Simulation summary

According to r2SCAN, an O vacancy (charge +2) in amorphous InGaZnO4 quenched at 3 K/ps (remark: not checked against measurements; a learned potential made the glass; without the cell's charged background, about 0.2 eV higher per unit of positive charge; with the core hole its sign may differ; some sites aren't minima in HSE06; some sites include a lasting rearrangement of the glass) has an initial-state O 1s binding-energy shift (averaged over the O within 4 Å of the defect, relative to the same atoms without it, mean over 28 sites) of 0.19 eV, an initial-state O 1s binding-energy shift (averaged over the O within 4 Å of the defect, relative to the same atoms without it, lowest of 28 sites) of -0.21 eV and an initial-state O 1s binding-energy shift (averaged over the O within 4 Å of the defect, relative to the same atoms without it, highest of 28 sites) of 0.42 eV.